Simulation summary

intergranular diffusion of O along the Σ5 (001) twist grain boundary of fcc Ir; RPBE (remark: the same calculation in r2SCAN missed its lab check); activation enthalpy of diffusion in the [310] direction, including any defect formation enthalpy 1.56 eV; activation enthalpy of diffusion in the [-130] direction, including any defect formation enthalpy 1.56 eV; minimum activation energy over directions, referenced to bulk diffusion -1.07 eV; activation energy of the triple product sδD_gb minus that of bulk diffusion (easiest direction) -2.39 eV
B diffusion along the coincidence interface of Rh(111) with β-Si3N4(0001), matched at 25:3 surface cells, rotated by 30°, Si3N4 strained by 2% and 2%; RPBE (remark: the same calculation in r2SCAN missed its lab check; an idealized interface); activation enthalpy of diffusion in the [-101] direction, including any defect formation enthalpy 1.34 eV; activation enthalpy of diffusion in the [1-21] direction, including any defect formation enthalpy 1.34 eV; minimum activation energy over directions, referenced to bulk diffusion -0.71 eV; activation energy of the triple product sδD_gb minus that of bulk diffusion (easiest direction) -1.51 eV
lateral Co diffusion within the coincidence-lattice interface of Ir(111) on Ti-terminated TiN(111), matched at 16:13 surface cells, rotated by 13.9°, TiN strained by 0.8% and 0.8%; DFT-PBEsol (remark: the same calculation in r2SCAN missed its lab check; an idealized interface); activation enthalpy of diffusion in the [-101] direction, including any defect formation enthalpy 4.25 eV; activation enthalpy of diffusion in the [1-21] direction, including any defect formation enthalpy 4.25 eV; minimum activation energy over directions, referenced to bulk diffusion -0.11 eV; activation energy of the triple product sδD_gb minus that of bulk diffusion (easiest direction) -0.26 eV
Si diffusion along the Σ13 (510)[001] symmetric tilt grain boundary in bcc Mo; DFT (r2SCAN) (remark: this method missed its lab check; may depend on the cell's width); activation enthalpy of diffusion in the [1-50] direction, including any defect formation enthalpy 4.40 eV; minimum activation energy over directions, referenced to bulk diffusion -1.66 eV; activation energy of the triple product sδD_gb minus that of bulk diffusion (easiest direction) -2.72 eV
intergranular diffusion of Sn along the Σ9 (221)[1-10] symmetric tilt boundary in fcc Rh; DFT-PBEsol (remark: the same calculation in r2SCAN missed its lab check); activation enthalpy of diffusion in the [1-10] direction, including any defect formation enthalpy 2.18 eV; activation enthalpy of diffusion in the [11-4] direction, including any defect formation enthalpy 2.52 eV; minimum activation energy over directions, referenced to bulk diffusion -1.57 eV; activation energy of the triple product sδD_gb minus that of bulk diffusion (easiest direction) -1.86 eV
Cl diffusion along the Σ3 (111)[1-10] symmetric tilt grain boundary in fcc Cu; DFT-PBEsol (remark: the same calculation in r2SCAN missed its lab check); activation enthalpy of diffusion in the [1-10] direction, including any defect formation enthalpy 1.53 eV; activation enthalpy of diffusion in the [11-2] direction, including any defect formation enthalpy 1.53 eV; minimum activation energy over directions, referenced to bulk diffusion -0.07 eV; activation energy of the triple product sδD_gb minus that of bulk diffusion (easiest direction) -0.06 eV
lateral Mo diffusion within the coincidence-lattice interface of Rh(111) on Ti-terminated TiN(111), matched at 16:13 surface cells, rotated by 13.9°, TiN strained by -0.4% and -0.4%; DFT (r2SCAN) (remark: this method missed its lab check; an idealized interface; metastable, as the host can rebuild around the defect); activation enthalpy of diffusion in the [-101] direction, including any defect formation enthalpy 3.57 eV; activation enthalpy of diffusion in the [1-21] direction, including any defect formation enthalpy 3.57 eV; minimum activation energy over directions, referenced to bulk diffusion -0.36 eV; activation energy of the triple product sδD_gb minus that of bulk diffusion (easiest direction) -0.14 eV
Sc diffusion along the coincidence-site-lattice interface between Rh(111) and O-terminated α-quartz SiO2(0001), matched at 13:4 surface cells, rotated by 13.9°, SiO2 strained by -1.5% and -1.5%; RPBE (remark: the same calculation in r2SCAN missed its lab check; an idealized interface; metastable, as the host can rebuild around the defect); activation enthalpy of diffusion in the [-101] direction, including any defect formation enthalpy 1.54 eV; activation enthalpy of diffusion in the [1-21] direction, including any defect formation enthalpy 1.54 eV; minimum activation energy over directions, referenced to bulk diffusion -1.70 eV; activation energy of the triple product sδD_gb minus that of bulk diffusion (easiest direction) -4.38 eV
W diffusion along the Σ7 (0001) twist grain boundary in hcp Ru; DFT-PBEsol (remark: the same calculation in r2SCAN missed its lab check); activation enthalpy of diffusion in the [3-1-20] direction, including any defect formation enthalpy 3.73 eV; activation enthalpy of diffusion in the [-15-40] direction, including any defect formation enthalpy 3.73 eV; minimum activation energy over directions, referenced to bulk diffusion -1.83 eV; activation energy of the triple product sδD_gb minus that of bulk diffusion (easiest direction) -1.97 eV
F diffusion in bulk W; DFT-PBEsol (remark: the same calculation in r2SCAN missed its lab check); activation energy for diffusion (including any defect formation energy) 1.04 eV
lateral Hf diffusion within the coincidence-lattice interface of Cu(111) on N-terminated TiN(111), matched at 4:3 surface cells, rotated by 30°, TiN strained by -2.4% and -2.4%; DFT (r2SCAN) (remark: this method missed its lab check; an idealized interface); activation enthalpy of diffusion in the [-101] direction, including any defect formation enthalpy 3.80 eV; activation enthalpy of diffusion in the [1-21] direction, including any defect formation enthalpy 3.80 eV
Te lattice diffusion in face-centred cubic Ag; DFT (r2SCAN) (remark: this method missed its lab check); activation energy for diffusion (including any defect formation energy) 1.19 eV
W self-diffusion along the coherent interface of W(001) with TiN(001), matched at 1:1 surface cells, rotated by 0°, TiN strained by 5.9% and 5.9%; RPBE (remark: the same calculation in r2SCAN missed its lab check; an idealized interface); activation enthalpy of diffusion in the [010] direction, including any defect formation enthalpy 5.12 eV; activation enthalpy of diffusion in the [-100] direction, including any defect formation enthalpy 5.12 eV; minimum activation energy over directions, referenced to bulk diffusion 0.24 eV
C diffusion along the coincidence interface of Mo(110) with two sheets of graphene, matched at 16:22 surface cells, rotated by 6.2°, graphene strained by -0.1% and -2.6%; r2SCAN+rVV10 (remark: the same calculation in r2SCAN missed its lab check; an idealized interface; some host atoms leave their sites in the lowest form); activation enthalpy of diffusion in the [-111] direction, including any defect formation enthalpy 1.89 eV; activation enthalpy of diffusion in the [1-12] direction, including any defect formation enthalpy 1.89 eV; minimum activation energy over directions, referenced to bulk diffusion 0.56 eV; activation energy of the triple product sδD_gb minus that of bulk diffusion (easiest direction) -1.27 eV
Al hopping along the coincidence-site interface of Rh(111) with Si-terminated cubic 3C-SiC(111), matched at 4:3 surface cells, rotated by 30°, SiC strained by 0.7% and 0.7%; DFT (r2SCAN) (remark: this method missed its lab check; an idealized interface); activation enthalpy of diffusion in the [-101] direction, including any defect formation enthalpy 2.97 eV; activation enthalpy of diffusion in the [1-21] direction, including any defect formation enthalpy 2.97 eV; minimum activation energy over directions, referenced to bulk diffusion -0.49 eV; activation energy of the triple product sδD_gb minus that of bulk diffusion (easiest direction) -0.57 eV
interphase-boundary diffusion of Au along coincidence-matched Cu(111)/N-terminated WC-prototype TaN(0001), matched at 4:3 surface cells, rotated by 30°, TaN strained by -0.6% and -0.6%; DFT-PBEsol (remark: the same calculation in r2SCAN missed its lab check; an idealized interface); activation enthalpy of diffusion in the [-101] direction, including any defect formation enthalpy 1.86 eV; activation enthalpy of diffusion in the [1-21] direction, including any defect formation enthalpy 1.86 eV; minimum activation energy over directions, referenced to bulk diffusion -0.07 eV; activation energy of the triple product sδD_gb minus that of bulk diffusion (easiest direction) -0.11 eV